First-principles data

HISS gives the neutral lithium self-interstitial in ordered Cs₀.₆Li₀.₄Br in Imm2 (30-atom simulation cell) a computed largest gap near E_F of 4.960 eV, a computed energy of the lowest unoccupied state relative to the highest occupied state of 0.342 eV, a net spin magnetization integrated over the cell of 1 μB and a largest single-site spin moment (m_max) of 0.103 μB. EV93 gives CdInAsS in R3m (remark: doubtful) a direction-averaged optical dielectric constant of 8.396 and a zero-frequency electronic refractive index (directional average) of 2.898. HSE06 predicts that a (010)-oriented surface of Au₃In₂Sn in P2₁/m (d_slab = 5.8 Å) has a computed bandgap of 0.00 eV. vdW-DF-cx gives a fluorine atom occupying an oxygen lattice site (4-fold site) in FeCu₃O₆ in Cmmm (1 of 18 replaced) (remark: not the ground state; doubtful: it includes the strain energy of another functional's geometry) a substitution energy E_sub of -1.14 eV. PBEsol predicts that Rb₂KRhCl₆ in P3̄m1 has an incompressibility of 9 GPa. LDA predicts that a (001)-oriented surface of VB₃ in C2/m (d_slab = 16.5 Å) has a computed bandgap of 0.00 eV. r2SCAN predicts that the (100) surface of Nb3Ni5Sb5 in C2 (9.2 Å film) (remark: doubtful: the k-mesh, or the interpolation on it, may be too coarse) has a work function of 4.51 eV. HSE06 predicts that a (110)-oriented surface of Pb₃S₂Br₂ in C2/m (d_slab = 8.0 Å) has an ionisation energy of 6.10 eV. HSE06+D3 gives a two-dimensional (2D) nanosheet of Sc₂O₂ClBr in Pmm2 (1 ML) a computed minimum direct band gap of 5.014 eV and a harmonic average of the effective mass of holes over crystal directions of 1.053 m_e. PBEsol+D3(BJ) gives the neutral antimony self-interstitial in In₃As₂Sb in P3̄m1 (24-atom host supercell, chemical potentials taken from the elemental phases) (remark: doubtful: it includes the strain energy of another functional's geometry) a defect formation enthalpy ΔH_f of 0.89 eV. HSE06 predicts that a neutral aluminum vacancy (site 2 of 3) in TiCo₆Al₅ in Cmmm (36-atom host supercell, chemical potentials taken from the elemental phases) (remark: doubtful: it includes the strain energy of another functional's geometry) has a defect formation enthalpy ΔH_f of 2.77 eV. r2SCAN gives Ba₇SrPd₂Au₆ in Fmm2 a density of states N(E) averaged over approximately E_F ± 0.4 eV of 0.625 states/eV per atom and an excess enthalpy over a mechanical mixture of Pmm2 Sr₄PdAu₃ and Pmm2 Ba₄PdAu₃ of 2.847 meV per atom.